First-principles data

CaAg2Zn3 in Cmmm by r2SCAN → mass per unit volume 6.75 g/cm³, energy of cohesion 2.27 eV per atom, N(EF) 0.437 per eV per atom
CdGaSbS in No. 160 by r²SCAN+rVV10 → mass per unit volume 5.21 g/cm³, decomposition energy ΔEd (compound minus competing phases) 14 meV per atom, energy of cohesion 3.04 eV per atom
LiCr2B6 in No. 191 by r2SCAN → mass per unit volume 3.94 g/cm³, decomposition energy ΔEd (compound minus competing phases) 57 meV per atom, energy of cohesion 5.38 eV per atom, N(EF) 0.18 per eV per atom
CaGa in Cmcm by r2SCAN → mass per unit volume 3.54 g/cm³, decomposition energy ΔEd (compound minus competing phases) -3 meV per atom, energy of cohesion 3.00 eV per atom, N(EF) 0.44 per eV per atom
Mg5Ta3N8 in R-3m by PBEsol → mass per unit volume 7.83 g/cm³, decomposition energy ΔEd (compound minus competing phases) 27 meV per atom, N(EF) 0.15 per eV per atom
TaNbC in No. 156 by r2SCAN → mass per unit volume 11.33 g/cm³, decomposition energy ΔEd (compound minus competing phases) 3 meV per atom, energy of cohesion 7.98 eV per atom, N(EF) 0.23 per eV per atom
CeZnGe in No. 194 by r2SCAN → mass per unit volume 6.91 g/cm³, decomposition energy ΔEd (compound minus competing phases) -79 meV per atom, energy of cohesion 3.85 eV per atom, N(EF) 0.28 per eV per atom
LaGdO2 in No. 141 by r2SCAN → mass per unit volume 8.63 g/cm³, energy of cohesion 6.39 eV per atom, N(EF) 0.454 per eV per atom
CdZn4Te4S in No. 44 by r2SCAN → mass per unit volume 5.47 g/cm³, decomposition energy ΔEd (compound minus competing phases) 29 meV per atom, energy of cohesion 2.52 eV per atom
Li2In in No. 63 by r2SCAN → mass per unit volume 3.83 g/cm³, decomposition energy ΔEd (compound minus competing phases) -11 meV per atom, energy of cohesion 2.21 eV per atom, N(EF) 0.25 per eV per atom
PrAuSb2 in No. 129 by r²SCAN+rVV10 → mass per unit volume 9.47 g/cm³, decomposition energy ΔEd (compound minus competing phases) 33 meV per atom, N(EF) 0.30 per eV per atom
ZrTiIr in No. 129 by r2SCAN → mass per unit volume 10.59 g/cm³, decomposition energy ΔEd (compound minus competing phases) 155 meV per atom, energy of cohesion 6.51 eV per atom, N(EF) 0.48 per eV per atom